First-principles data

InGaZnO$_4$ (amorphous, low density, 4.75 g/cm³), H on metal at an O vacancy holding one H (charge +1) by HSE06 on r2SCAN geometries (remark: such values missed their lab check, which had only other elements; a learned potential made the glass; some sites include a lasting rearrangement of the glass) -> size of the quadrupole coupling C_Q of ²H (mean over 23 sites) 0.059 MHz, size of the quadrupole coupling C_Q of ²H (lowest of 23 sites) 0.029 MHz, size of the quadrupole coupling C_Q of ²H (highest of 23 sites) 0.084 MHz, scatter (1σ) of the size of the quadrupole coupling C_Q of ²H (over 23 sites) 0.015 MHz, size of the quadrupole coupling C_Q of ²H (mean over the 7 sites where it's bonded to 1 In and 1 Ga) 0.067 MHz, size of the quadrupole coupling C_Q of ²H (mean over the 3 sites where it's bonded to 1 In and 1 Zn) 0.058 MHz
amorphous In-Ga-Zn oxide (In:Ga:Zn = 3:1:2), H on metal at interstitial H (charge -1) by r²SCAN (remark: such values missed their lab check, which had only other elements; a learned potential made the glass; some sites aren't minima in HSE06; some sites include a lasting rearrangement of the glass; most sites probably have a lower form) -> size of the quadrupole coupling C_Q of ²H (mean over the 8 sites where it's bonded to 1 In and 1 Zn) 0.051 MHz
amorphous In-Ga-O with In:Ga = 1:1, hydroxyl's H at interstitial H (charge -1; with two electrons trapped on metals) by LAK on r2SCAN geometries (remark: such values missed their lab check, which had only other elements; a learned potential made the glass; some sites may ionize in a larger cell; some sites aren't minima in HSE06; most sites include a lasting rearrangement of the glass; most sites are probably less stable than at charge +1) -> size of the quadrupole coupling C_Q of ²H (mean over the 3 sites where its O is bonded to 1 In and 1 Ga) 0.247 MHz, size of the quadrupole coupling C_Q of ²H (mean over the 3 sites where its O is bonded to 1 In and 2 Ga) 0.211 MHz
amorphous In-Ga-Zn oxide (In:Ga:Zn = 5:1:6), hydroxyl's H at interstitial H (charge -1; with two electrons trapped on metals) by LAK on r2SCAN geometries (remark: such values missed their lab check, which had only other elements; a learned potential made the glass; most sites may ionize in a larger cell; some sites aren't minima in HSE06; most sites include a lasting rearrangement of the glass; most sites are probably less stable than at charge +1) -> size of the quadrupole coupling C_Q of ²H (mean over 16 sites) 0.239 MHz, size of the quadrupole coupling C_Q of ²H (lowest of 16 sites) 0.149 MHz, size of the quadrupole coupling C_Q of ²H (highest of 16 sites) 0.291 MHz, scatter (1σ) of the size of the quadrupole coupling C_Q of ²H (over 16 sites) 0.044 MHz, size of the quadrupole coupling C_Q of ²H (mean over the 4 sites where its O is bonded to 2 In and 1 Zn) 0.247 MHz, size of the quadrupole coupling C_Q of ²H (mean over the 5 sites where its O is bonded to 1 In and 1 Zn) 0.234 MHz
amorphous InGaZnO_x (In/Ga/Zn molar ratio 1/1/4), hydroxyl's H at interstitial H (charge +1) by LAK on r2SCAN geometries (remark: such values missed their lab check, which had only other elements; a learned potential made the glass; some sites include a lasting rearrangement of the glass) -> size of the quadrupole coupling C_Q of ²H (mean over 15 sites) 0.225 MHz, size of the quadrupole coupling C_Q of ²H (lowest of 15 sites) 0.161 MHz, size of the quadrupole coupling C_Q of ²H (highest of 15 sites) 0.297 MHz, scatter (1σ) of the size of the quadrupole coupling C_Q of ²H (over 15 sites) 0.039 MHz, size of the quadrupole coupling C_Q of ²H (mean over the 3 sites where its O is bonded to 1 Ga and 2 Zn) 0.202 MHz, size of the quadrupole coupling C_Q of ²H (mean over the 4 sites where its O is bonded to 1 In and 2 Zn) 0.224 MHz